First-principles data

When a pair made of Nb incorporated on the Hf sublattice and an O vacancy in monoclinic hafnium oxide in P21/c (4-fold Hf-coordinated O site, mean distance 2.20 Å, total magnetic moment 1 μB for q = -2 and 2 μB for q = -3, metastable configuration for q = -3) is calculated with hybrid DFT (HSE06) (remark: one charge would lose its carrier to a band; such energies were too low in their lab check), the vertical photoionization energy for electron emission from charge state -3 is 0.81 eV.